DFT results

aqueous H2O2 oxidation, with NH3 participating, of the Ge–Si bond in a cluster mimicking SiGe (GeH2(SiH3)-SiH3), 3 further explicit waters, etchant at 1 mol/L, its parts already together, an alternative to the lowest path found, multistep oxidation by ωB97M-V/SMD//B3LYP-D4 (remark: this method missed its lab check; ωB97M-V's barriers for Ge and SiGe are far above those from measured etch rates) => Gibbs free energy barrier at 25 °C (largest rise from the reactants or any preceding minimum) 80.3 kJ mol⁻¹
ethylenediamine-promoted aqueous Si-Si hydrolysis in Si(OH)3-SiH3 (Si cluster model), microsolvated by 3 extra waters, 1 mol/L etchant, associative route, not the most favorable path found by LC-ωPBE-D3(BJ)/SMD//B3LYP-D4 (remark: this method missed its lab check) => Gibbs free energy barrier at 25 °C (largest rise from the reactants or any preceding minimum) 59.6 kJ mol⁻¹
Si–Si bond scission by HF2⁻ in water for the silicon model cluster SiH2(OH)–SiF3, plus 3 explicit H2O, etchant conc. 1 M, proceeding associatively by ωB97M-V/SMD//B3LYP-D4 (remark: this method missed its lab check) => Gibbs free energy barrier at 25 °C (largest rise from the reactants or any preceding minimum) 22.1 kJ mol⁻¹, per-bond log10 TST rate (rate in s⁻¹) for 1 M etchant at T = 25 °C 8.9, per-bond log_10(k_TST/L mol⁻¹ s⁻¹) at 25 °C in the dilute limit 8.9
neutral Ga–O bond hydrolysis in Ga(OH)2(H2O)–OGa(OH)2(H2O) (Ga2O3 cluster model) in water, model with 3 extra explicit waters, bond hydrolysis in pure water by r2SCAN-D4/SMD//B3LYP-D4 (remark: this method missed its lab check; the metal has fewer neighbors than in many solids, so may react far more easily than its film; the metal may hold too few waters; ωB97M-V's barriers on metals are below measured ones; forms with a further bridge, which can be much lower, were left out) => Gibbs free energy barrier at 25 °C (largest rise from the reactants or any preceding minimum) 31.0 kJ mol⁻¹, log10(k_Eyring/s⁻¹) per bond at 25 °C in pure water 7.4